Computed values

r²SCAN predicts that ordered Mn₂Ga₀.₅Al₀.₅(100) surface (Cmmm, no. 65) (7.8 Å thick film) (remark: doubtful) has a DOS within ~0.2 eV of EF of 0.409 states/eV per atom, a largest local spin magnetic moment μ_spin of 3.619 μB and a degree of spin polarisation around EF of -19.02 %.
GGA-PBEsol predicts that the (101) surface of NiAuIn4 (P4/mmm) (7.3 Å film) has a DOS within ~0.2 eV of EF of 0.513 states/eV per atom.
GGA-PBEsol gives ScPd₄Au₅ (P1̄, no. 2) a DOS within ~0.2 eV of EF of 0.322 states/eV per atom, a VRH shear modulus G of 51.92 GPa, an E_VRH of 141.8 GPa, a VRH Poisson's ratio of 0.366, a longitudinal wave velocity of the polycrystalline aggregate of 4.038 km/s and a polycrystalline transverse sound velocity of 1.859 km/s.
r2SCAN+SOC predicts that YRh₂Ga₂(100) surface (P4/nmm, no. 129) (4.2 Å thick film) (remark: doubtful) has a DOS within ~0.2 eV of EF of 0.577 states/eV per atom.
optB88-vdW gives LaAu2GaSn (P4/nmm) a DOS within ~0.2 eV of EF of 0.401 states/eV per atom.
LDA+SOC gives the (001) surface of UMoC2 (Pnma) (11.0 Å film) a DOS within ~0.2 eV of EF of 1.352 states/eV per atom.
GGA-PBEsol gives SrMg₆La₅(100) surface (Immm, no. 71) (8.3 Å thick film) a DOS within ~0.2 eV of EF of 1.127 states/eV per atom.
MS-B86bl gives Mg₄PtPdGe₂(112̄0) surface (P6̄m2, no. 187) (10.9 Å thick film) (remark: doubtful) a DOS within ~0.2 eV of EF of 0.222 states/eV per atom.